{"compound": "CdSe(10-10) (P6_3mc) deposited on BaAgP(10-10) (P6_3/mmc), fit 2", "method": "r²SCAN+rVV10", "work of separation per unit area [J m⁻²]": 0.561, "shortest film–substrate distance [angstrom]": 2.72, "interfacial dipole [eV]": 0.878}
{"compound": "Fm-3m AgBr(110) on P3221 SiO2(01-11)", "method": "r²SCAN+rVV10 with HSE06 band edges", "valence-band edge of AgBr above that of SiO2 [eV]": 2.87, "conduction-band edge of AgBr above that of SiO2 [eV]": -3.05}
{"compound": "Bi2Te3(0001) (R-3m) deposited on ScAl3N4(010) (Cm) [wurtzite (11-20)]", "method": "r²SCAN+rVV10", "work of separation per unit area [J m⁻²]": 0.448, "shortest film–substrate distance [angstrom]": 2.94, "interfacial dipole [eV]": 0.0298}
{"compound": "CoSi(100) (P2_13) deposited on Cu(111) (Fm-3m), fit 3", "method": "r²SCAN+rVV10", "work of separation per unit area [J m⁻²]": 3.33, "shortest film–substrate distance [angstrom]": 2.33, "contact potential difference (CPD) [eV]": -0.386}
{"compound": "YCuS2(100) (Pnma)/KLaS2(10-14) (R-3m)", "method": "r²SCAN+rVV10 with HSE06 band edges", "valence-band edge of YCuS2 above that of KLaS2 [eV]": 0.298, "conduction-band edge of YCuS2 above that of KLaS2 [eV]": -0.496}
{"compound": "Pm-3m TlBr(110) on 4H SiC(11-20)", "method": "r²SCAN+rVV10", "work of separation per unit area [J m⁻²]": 0.664, "shortest film–substrate distance [angstrom]": 2.36, "interfacial dipole [eV]": -0.723}
{"compound": "Sn(100) (I4_1/amd) deposited on TiSi2(021) (Cmcm), fit 4", "method": "r²SCAN+rVV10", "work of separation per unit area [J m⁻²]": 1.43, "shortest film–substrate distance [angstrom]": 2.66, "contact potential difference (CPD) [eV]": -0.930}
{"compound": "LiCl(100) (Fm-3m) deposited on SrO2(001) (I4/mmm)", "method": "r²SCAN+rVV10", "work of separation per unit area [J m⁻²]": 0.703, "shortest film–substrate distance [angstrom]": 2.13, "interfacial dipole [eV]": 0.756}
{"compound": "I4/mmm Ba2SnO4(001) on Pm-3m BaSnO3(100)", "method": "r²SCAN+rVV10 with HSE06 band edges", "valence-band edge of Ba2SnO4 above that of BaSnO3 [eV]": 0.0979, "conduction-band edge of Ba2SnO4 above that of BaSnO3 [eV]": 1.94}
{"compound": "Fm-3m LaP(100) on P63cm GdInO3(10-10)", "method": "r²SCAN+rVV10", "work of separation per unit area [J m⁻²]": 2.06, "shortest film–substrate distance [angstrom]": 2.35, "interfacial dipole [eV]": 0.734}
{"compound": "Nb2Se(100) (C2/m) deposited on Rb2P3(001) (Fmmm)", "method": "r²SCAN+rVV10 with HSE06 band edges", "remark": "this method failed a lab check: a barrier's change between two metals on one substrate", "electron Schottky barrier [eV]": 1.32, "hole Schottky barrier [eV]": 0.0384}
{"compound": "Ag2O(100) (Pn-3m) deposited on TiO2(100) (P4_2/mnm)", "method": "r²SCAN+rVV10", "work of separation per unit area [J m⁻²]": 1.38, "shortest film–substrate distance [angstrom]": 1.81, "interfacial dipole [eV]": -1.86}